Computed values

compound & space group & system & functional & E$_{strain}$ [meV/atom] & direction-averaged in-plane stress σ$_{ip}$ (positive for tension) [GPa] \\
\hline
BaCaTi$_{2}$O$_{6}$ & No. 44 & +2% biaxial strain in the (001) plane, other dimensions held & MACE-MPA-0+D3(BJ) (machine-learned potential) & 11.91 & 5.991 \\